Computed values

HSE06+D3 gives Bi3Sb2ScSe9 (#156) a density of 6.502 g/cm3, an average nearest-neighbour interatomic distance of 2.813 Å, a cell length a of 4.043 Å, a cell length c of 29.34 Å and an average distance from the Se site to its first coordination shell of 2.890 Å.
GGA-PBEsol gives gallium oxide (Ga2O3) (#12) a density of 5.636 g/cm3, an average nearest-neighbour interatomic distance of 1.886 Å, a cell length a of 15.43 Å, a unit-cell edge length b of 3.024 Å, a cell length c of 8.437 Å and a lattice parameter β (conventional cell) of 122.7 deg. When Ga2O3 (α, R-3c) is measured, the density is 6.4 g/cm³.